compound	system	method	result
first transition state in the aqueous cleavage of the B-O bond of B(OH)2-OSi(OH)3 (a cluster model of borosilicate glass) by H2F3⁻	3 further explicit waters, etchant at 1 mol/L, associative path; at this point: B-F forms and H transfer	B3LYP-D4/C-PCM	r(B–O_leaving) 1.393 Å; modulus of the imaginary frequency ω_i 337 cm⁻¹; length of the partially formed B-F bond 1.960 Å; attack angle relative to the bond to the leaving group 100 °
first transition state in the aqueous cleavage of the B-O bond of B(OH)2-OB(OH)2 (a cluster model of B2O3) by acid hydrolysis with H3O⁺	3 further explicit waters, etchant at 1 mol/L, associative path; at this point: B-O forms	B3LYP-D4/C-PCM	r(B–O_leaving) 1.398 Å; modulus of the imaginary frequency ω_i 227 cm⁻¹; length of the partially formed B-O bond 1.949 Å; attack angle relative to the bond to the leaving group 100 °
transition state of the gas-phase ligand exchange Ni(acac)2 + BH3 → NiH(acac) + BH2OC(CH3)(CHC(CH3)(O))	triplet path, step 2 of 2; acac: acetylacetonate	ωB97X-D3(BJ)	B-O bond distance (bond that forms during the reaction) 1.46 Å; Mayer bond order of the B–O bond formed in the reaction 1.04
first intermediate in the aqueous cleavage of the B-O bond of B(OH)F-OSi(OH)3 (a cluster model of borosilicate glass) by water	3 further explicit waters, in pure water, associative path; at this point: adduct	B3LYP-D4/C-PCM	r(B–O_leaving) 1.431 Å
second intermediate in the aqueous cleavage of the B-O bond of B(OH)F-OSi(OH)3 (a cluster model of borosilicate glass) by water	3 further explicit waters, in pure water, associative path; at this point: adduct	B3LYP-D4/C-PCM	r(B–O_leaving) 1.452 Å
the third transition state in the aqueous cleavage of the B-O bond of B(OH)2-OSi(OH)3 (a cluster model of borosilicate glass) by HF	3 further explicit waters, etchant at 1 mol/L, associative path; at this point: B-O breaks	B3LYP-D4/C-PCM	r(B–O_leaving) 1.919 Å; modulus of the imaginary frequency ω_i 205 cm⁻¹
second transition state in the aqueous cleavage of the B-O bond of B(OH)2-OSi(OH)3 (a cluster model of borosilicate glass) by HCl	3 further explicit waters, etchant at 1 mol/L, its parts already together, associative path; at this point: H transfer	B3LYP-D4/C-PCM	r(B–O_leaving) 1.519 Å; modulus of the imaginary frequency ω_i 438 cm⁻¹
transition state of the gas-phase ligand exchange Rh(acac)3 + BH3 → RhH(acac)2 + BH2OC(CH3)(CHC(CH3)(O))	singlet path, step 1 of 2; acac: acetylacetonate	ωB97X-D3(BJ)	B-O bond distance (bond that forms during the reaction) 1.55 Å; Mayer bond order of the B–O bond formed in the reaction 0.62
gaseous B(OiPr)2⁺	singlet, cation of: diisopropoxoboron	ωB97X-D3(BJ)	B–O interatomic distance (central atom to ligand) 1.258 Å; oxygen–boron–oxygen angle 176 °
the first transition state in the aqueous cleavage of the B-O bond of B(OH)2-OPO(OH)2 (a cluster model of borophosphosilicate glass) by acid hydrolysis with H3O⁺	3 further explicit waters, etchant at 1 mol/L, associative path; at this point: B-O forms	B3LYP-D4/C-PCM	r(B–O_leaving) 1.411 Å; modulus of the imaginary frequency ω_i 183 cm⁻¹; length of the partially formed B-O bond 2.123 Å; attack angle relative to the bond to the leaving group 95 °
first transition state in the aqueous cleavage of the B-O bond of B(OH)2-OSi(OH)3 (a cluster model of borosilicate glass) by OH⁻	3 further explicit waters, etchant at 1 mol/L, associative path; at this point: B-O forms and H transfer	B3LYP-D4/C-PCM	r(B–O_leaving) 1.406 Å; modulus of the imaginary frequency ω_i 251 cm⁻¹; length of the partially formed B-O bond 1.895 Å; attack angle relative to the bond to the leaving group 101 °
first transition state in the aqueous cleavage of the B-O bond of B(OH)2-OSi(OH)3 (a cluster model of borosilicate glass) by HF with acetic acid	3 further explicit waters, etchant at 1 mol/L, its parts already together, associative path; at this point: B-F forms	B3LYP-D4/C-PCM	r(B–O_leaving) 1.406 Å; modulus of the imaginary frequency ω_i 233 cm⁻¹; length of the partially formed B-F bond 1.917 Å; attack angle relative to the bond to the leaving group 98 °
the second transition state in the aqueous cleavage of the B-O bond of B(OH)2-OSi(OH)3 (a cluster model of borosilicate glass) by water (helped by H2SO4)	3 further explicit waters, etchant at 1 mol/L, its parts already together, associative path; at this point: 2 H transfers	B3LYP-D4/C-PCM	r(B–O_leaving) 1.556 Å; modulus of the imaginary frequency ω_i 462 cm⁻¹
first transition state in the aqueous cleavage of the B-O bond of B(OH)2-OSi(OH)3 (a cluster model of borosilicate glass) by H3PO4	3 further explicit waters, etchant at 1 mol/L, associative path; at this point: B-O forms	B3LYP-D4/C-PCM	r(B–O_leaving) 1.400 Å; modulus of the imaginary frequency ω_i 209 cm⁻¹; length of the partially formed B-O bond 1.972 Å; attack angle relative to the bond to the leaving group 100 °
intermediate in the aqueous cleavage of the B-O bond of [B(OH)F2-OSiH3]⁻ (a cluster model of borosilicate glass) by HF with H3O⁺	3 further explicit waters, etchant at 1 mol/L, its parts already together, dissociative path; at this point: with the bond broken and nothing in its place	B3LYP-D4/C-PCM	r(B–O_leaving) 2.668 Å
first transition state in the aqueous cleavage of the B-O bond of [B(OH)2F-OSiH3]⁻ (a cluster model of borosilicate glass) by water	3 further explicit waters, in pure water, dissociative path; at this point: B-O breaks	B3LYP-D4/C-PCM	r(B–O_leaving) 2.314 Å; modulus of the imaginary frequency ω_i 138 cm⁻¹